First-principles data

* reaction Ru(C2H5)Cp(CO)* → RuCp(CO)* + C2H5* on Ru(10-11): harmonic transition-state theory on optB88-vdW//rev-vdW-DF2 (remark: the same calculation in rev-vdW-DF2 missed its lab check on barriers; a bond is so stretched that an adsorbate may be little more than its pieces; the barrier may be far too high, as the path may not begin at the reactant's lowest pose; the path may not begin at the reactant's pose) log10 of the forward rate constant in s⁻¹ (200 °C) 1.6, log10 of the forward rate constant in s⁻¹ (300 °C) 3.4, log10 of the forward rate constant in s⁻¹ (400 °C) 4.6
* the reaction ZnI* → Zn* + I* on Mo(110): harmonic transition-state theory on optB88-vdW//rev-vdW-DF2 (remark: the same calculation in rev-vdW-DF2 missed its lab check on barriers; a bond is so stretched that an adsorbate may be little more than its pieces; the path may rise further; the barrier may be far too high, as the path may not begin at the reactant's lowest pose; the path may not begin at the reactant's pose; only an estimate, as no saddle converged) log10 of the forward rate constant in s⁻¹ (200 °C) 2.8, log10 of the forward rate constant in s⁻¹ (300 °C) 4.4, log10 of the forward rate constant in s⁻¹ (400 °C) 5.6
* the reaction Rh(EtCp)(chd)* → Rh(chd)* + (EtCp)* on Rh(211), chd: 1,3-cyclohexadiene: harmonic transition-state theory on optB88-vdW//rev-vdW-DF2 (remark: the same calculation in rev-vdW-DF2 missed its lab check on barriers; DFT didn't follow the whole path; the saddle is mainly another motion than the bond's breaking) log10 of the forward rate constant in s⁻¹ (200 °C) 12.5, log10 of the forward rate constant in s⁻¹ (300 °C) 12.6, log10 of the forward rate constant in s⁻¹ (400 °C) 12.7, log10 of the backward rate constant in s⁻¹ (300 °C, per site at unit coverages) -1.6, log10 of the reaction probability per collision from the gas (300 °C) 0.0
* CF$_2$O* dissociation to CF$_2$* + O* at the (211) surface of iridium: harmonic transition-state theory on optB88-vdW//rev-vdW-DF2 (remark: the same calculation in rev-vdW-DF2 missed its lab check on barriers) log10 of the forward rate constant in s⁻¹ (200 °C) 4.3, log10 of the forward rate constant in s⁻¹ (300 °C) 5.8, log10 of the forward rate constant in s⁻¹ (400 °C) 6.8, log10 of the backward rate constant in s⁻¹ (300 °C, per site at unit coverages) 0.6, log10 of the reaction probability per collision from the gas (300 °C) -1.6